First-principles data

| Formula | Space group | Case | Method | Vibrational energy ħω of F in the fixed host (lower of two modes across the path) [meV] | Vibrational energy ħω of F in the fixed host (higher of two modes across the path) [meV] |
|---|---|---|---|---|---|
| NbN | P-6m2, no. 187 | diffusion of interstitial fluorine, at the highest saddle for diffusion in three dimensions, F next to 4 Nb and 3 N, host N displaced off the lattice sites | r²SCAN | 52 | 83 |